With rev-vdW-DF2, we obtain for YScB4 (space group P6/mmm) a density of states N(E) averaged over approximately EF ± 0.4 eV of 0.317 states/eV per atom.
Calculations on vanadium-site Ta in trigonal V2PdAuS4 (space group P-3m1) (1 of 8 replaced) with DFT-PBEsol yield an a of 3.128 angstrom, a lattice constant c of 15.04 angstrom, a mean distance between the dopant and its 6 nearest neighbours of 2.394 angstrom and a per-atom volume change ΔV/V0 of 1.758 %.
With AM05, we obtain for Si-site Sb (site 2 of 3) in tetragonal GeSi7 (space group I-42m) (1 of 28 replaced) (remark: doubtful: it includes the strain energy of another functional's geometry) a ΔE_sub of 0.91 eV.
With HISS, we obtain for tetragonal Ge3Si (110) (space group I-42d) (7.9 Å film with H-terminated surfaces) a calculated smallest valence-to-conduction band gap at the same k-point of 2.099 eV.
Calculations on NaGa5S9 (space group P1) (middle pair) with PET-MAD-S 1.6 (machine-learned potential) yield a pair binding energy (negative = bound) of 0.295 eV.
Calculations on the (010) surface of Cs2AgVS4 (space group Fddd) (17.4 Å film) with DFT-HSE06 yield a mean nearest-neighbour distance of 2.516 angstrom, a z_max − z_min of the slab's atomic positions of 16.38 angstrom and a smallest interatomic separation of 2.130 angstrom.
Calculations on a neutral H interstitial in hexagonal CaNi5 (space group P6/mmm) (36-atom cell, Ni-rich growth conditions) with PET-OMat-S (machine-learned potential) yield an E_form of -0.17 eV.
With DFT-r2SCAN, we obtain for hexagonal La3CrAl3Ge2 (10-10) (space group P-62m) (6.2 Å thick) a density of states N(E) averaged over approximately EF ± 0.2 eV of 0.435 states/eV per atom, a DOS spin polarization near EF of -14.85 % and a largest local magnetic moment (spin contribution) of 3.762 Bohr magnetons.